Calculated properties

yttrium aluminum scandium nitride Y₂AlSc₄N₇ (No. 12)
functional: PBE
mixing enthalpy with respect to C2/m Y₃Sc₄N₇ and C2/m Al₃Sc₄N₇: 59.16 meV/atom